Computed values

a-In–Ga–Zn–O with cation ratio In:Ga:Zn = 1:4:1, Ga atom (bonded to 4 O; 3.54 Å from the defect) at an O vacancy holding one H (charge +1; as H on metal; the missing O was bonded to 1 In and 3 Ga; nearest metals Ga at 1.9 Å, Ga at 2.1 Å, Ga at 2.5 Å, In at 2.5 Å and Ga at 3.2 Å) by r²SCAN (remark: not checked against measurements; a learned potential made the glass; without the cell's charged background, about 0.2 eV higher per unit of positive charge; with the core hole its sign may differ) => initial-state ΔBE(Ga 1s) vs. the Ga mean in the defect-free film 0.13 eV, initial-state chemical shift of the Ga 1s XPS binding energy from the same atom's defect-free value 0.07 eV
a-GaZnO (Ga:Zn = 5:1), Ga atom (bonded to 4 O; 2.47 Å from the defect) at interstitial H (charge -1; as a hydroxyl; nearest metals Ga at 2.5 Å, Zn at 2.5 Å, Ga at 2.6 Å, Ga at 2.7 Å and Ga at 2.9 Å) by r²SCAN (remark: not checked against measurements; a learned potential made the glass; metals trap two of the electrons; without the cell's charged background, about 0.2 eV higher per unit of positive charge; with the core hole its sign may differ) => initial-state ΔBE(Ga 1s) vs. the Ga mean in the defect-free film -0.21 eV, initial-state chemical shift of the Ga 1s XPS binding energy from the same atom's defect-free value 0.09 eV